Simulation summary

* YAu6In (C2/m): r2SCAN color coordinate L* 86, a* value 0.00, color parameter b* 8, colour coordinate C* (CIELAB) 8
* Sr2CuAl (Amm2): r2SCAN color coordinate L* 79, a* value 1, color parameter b* -1, colour coordinate C* (CIELAB) 2
* HoP (Fm-3m): r2SCAN color coordinate L* 66, a* value 2, color parameter b* 2, colour coordinate C* (CIELAB) 2
* Mo3N2 (R-3c): r2SCAN color coordinate L* 80, a* value -1, color parameter b* 3, colour coordinate C* (CIELAB) 3
* Ba2Ag3GaAl4 (P-4m2): r2SCAN color coordinate L* 82, a* value 4, color parameter b* 10, colour coordinate C* (CIELAB) 11
* Ta2V3Rh (P63/mmc): r2SCAN color coordinate L* 82, a* value -1, color parameter b* 0.00, colour coordinate C* (CIELAB) 1
* YNiRu2C (P4/mmm): r2SCAN color coordinate L* 76, a* value 0.00, color parameter b* 3, colour coordinate C* (CIELAB) 3
* La6CuAg5 (Cmmm): r2SCAN color coordinate L* 77, a* value -6, color parameter b* 5, colour coordinate C* (CIELAB) 7
* EuCd (Pm-3m): r2SCAN color coordinate L* 73, a* value 3, color parameter b* -5, colour coordinate C* (CIELAB) 5
* PdInBi (F-43m): r2SCAN color coordinate L* 85, a* value -3, color parameter b* 7, colour coordinate C* (CIELAB) 8
* Li13Cd3 (Amm2): r2SCAN color coordinate L* 90, a* value 2, color parameter b* 5, colour coordinate C* (CIELAB) 6
* Zr6P2N (C2/m): r2SCAN color coordinate L* 77, a* value 0.00, color parameter b* 1, colour coordinate C* (CIELAB) 2